First-principles data

According to r2SCAN, with a whole hole, Cu3Si in P6_3/mmc, hexagonal (element: Si, hole: whole) has a position of the first maximum in the first derivative of the full-core-hole Si K-edge XAS spectrum of 1839.7 eV, a position of the first Si K-edge XANES peak (full core hole) of 1842.1 eV, a full-core-hole (FCH) Si 1s photoabsorption cross section at the lowest-energy peak of 0.155 Mb and a photon energy of the most intense Si 1s NEXAFS resonance with a full core hole of 1847.4 eV.